Simulation summary

At the rVV10 level, BiRhI6 in C2, No. 5 shows a softest optical mode frequency at q = 0 (negative if unstable) of 19.75 1/cm.
At the r²SCAN level, ordered Al0.25In0.75P0.75Sb0.25 in Pm, No. 6 (+2.4% uniaxial deformation along [100], cell otherwise fixed) shows a softest optical mode frequency at q = 0 (negative if unstable) of 49.12 1/cm.
At the GGA-PBEsol level, TiPdAuIn in F-43m, No. 216 shows a softest optical mode frequency at q = 0 (negative if unstable) of 84.44 1/cm.
According to LDA, SBr in Aea2, No. 41 (under 6 GPa pressure) (remark: doubtful: it relaxed to a cell whose proportions differ from the given one's by over 8%) has a softest optical mode frequency at q = 0 (negative if unstable) of 53.96 1/cm.
At the r²SCAN level, La3GaC in Pm-3m (on the lattice of Gd3GaC) shows a softest optical mode frequency at q = 0 (negative if unstable) of -293.3 1/cm.
According to MACE-MPA-0 (machine-learned potential), gamma-Si3N4 in Fd-3m, No. 227 (+3% isotropic strain within the (111) plane) has a softest optical mode frequency at q = 0 (negative if unstable) of 282.7 1/cm.
According to GGA-PBEsol, HgCd5Se2Te4 in P3m1, No. 156 has a softest optical mode frequency at q = 0 (negative if unstable) of 17.26 1/cm, a lattice thermal conductivity at room temperature, averaged over x, y and z of 1.810 W/m-K, a phonon thermal conductivity κph in the plane normal to c at room temperature of 1.967 W/m-K and a directionally averaged lattice thermal conductivity at room temperature without isotope scattering of 1.824 W/m-K.
At the r²SCAN level, V2Ni2PtPd in Pmm2, No. 25 (-1% isotropic strain within the (100) plane) shows a softest optical mode frequency at q = 0 (negative if unstable) of 78.52 1/cm.